Calculated properties

RPBE//r2SCAN+rVV10 run on Ag(111) + 6.9 Cl/nm² (adsorbed on the bare surface), removal of one surface atom as Ag(g), in-plane supercell area: 0.86 nm2 (remark: not checked against measurements; an upper bound) finished: removal energy at the easiest site found, with any ligands taken from the surface = 1.80 eV
RPBE//r2SCAN+rVV10 run on Cu(100) + 7.9 H/nm² (adsorbed on the bare surface), removal of one surface atom as CuH(g), in-plane supercell area: 1.01 nm2 (remark: not checked against measurements; a rebuilt layer, which a real surface needn't reach; an upper bound) finished: removal energy at the easiest site found, with any ligands taken from the surface = 2.63 eV
r2SCAN+rVV10 run on Si(111), each top Si atom capped by one Cl, after adsorption of 6.9 Cl nm⁻², removal of one surface atom as SiCl3(g), in-plane supercell area: 1.15 nm2 (remark: not checked against measurements; a rebuilt layer, which a real surface needn't reach; an upper bound) finished: removal energy at the easiest site found, with any ligands taken from the surface = 1.71 eV
RPBE//r2SCAN+rVV10 run on Ru(0001), with a quarter layer of O in hcp hollows (2×2), after adsorbing 7.9 Cl per nm², removal of one surface atom as RuCl(g), 1.01 nm² cell (remark: not checked against measurements; an upper bound) finished: removal energy at the easiest site found, with any ligands taken from the surface = 4.80 eV
RPBE//r2SCAN+rVV10 run on initially bare amorphous HfO2, after adsorbing 10.0 HCl per nm², removal of one surface atom as H2O(g), 1.20 nm² cell (remark: not checked against measurements; a rebuilt layer, which a real surface needn't reach; an upper bound; one patch of a glass that a learned potential made) finished: removal energy at the easiest site found, with any ligands taken from the surface = 0.23 eV
HSE06//r2SCAN+rVV10 run on rearranged form of fluorinated rutile TiO2(110), with terminal F and bridging F, after replacing 3.5 O per nm² by 2 F each, removal of one surface atom as TiF4(g), in-plane supercell area: 1.15 nm2 (remark: not checked against measurements; a rebuilt layer, which a real surface needn't reach; an upper bound; sensitive to the slab's thickness) finished: removal energy at the easiest site found, with any ligands taken from the surface = 0.78 eV
RPBE//r2SCAN+rVV10 run on initially bare amorphous InGaZnO4, after replacing 1.7 O per nm² by 2 Br each, removal of one surface atom as ZnBr2(g), 1.16 nm² cell (remark: not checked against measurements; an upper bound; one patch of a glass that a learned potential made) finished: removal energy at the easiest site found, with any ligands taken from the surface = 1.42 eV
r2SCAN+rVV10 run on HCl-adsorbed AlN(10-10) (surface density 9.7 HCl nm⁻², no preadsorbed species), removal of one surface atom as AlCl3(g), in-plane supercell area: 0.93 nm2 (remark: not checked against measurements; a rebuilt layer, which a real surface needn't reach; an upper bound) finished: removal energy at the easiest site found, with any ligands taken from the surface = 1.17 eV